{"compound": "ferroelectric LiNbO3", "space_group": "R3c", "system": "Nb on Li's site, in the growth that favours it most", "method": "r²SCAN with HSE06 band edges", "remark": "further charges may be stable", "defect formation energy at the valence band maximum (q = +4) [eV]": -14.69, "defect formation energy at the valence band maximum (q = +3) [eV]": -10.75, "defect formation energy at the valence band maximum (q = +2) [eV]": -6.76}